compound & space group & system & functional & result \\
\hline
HgZn3SeTe3 & R3m & aluminum on the mercury site (site 2 of 2), 25% Al doping & HSE06 & calculated gap between filled and empty levels 0.000 eV \\
CoNi(001) surface & C2/m & film thickness 7.5 Å & r2SCAN & net moment 1.29 μB/atom \\
FeNi7 & P-6m2 & - & EAM (force field) & shear modulus (Hill average) 65.72 GPa; Young's modulus (Hill average) 172.1 GPa; elastic constant C11 280.1 GPa; elastic constant C12 140.2 GPa; elastic constant C13 71.37 GPa; elastic constant C33 246.1 GPa \\
YAu2Ga2(100) surface & I4/mmm & film thickness 7.9 Å & r2SCAN & work function 4.20 eV \\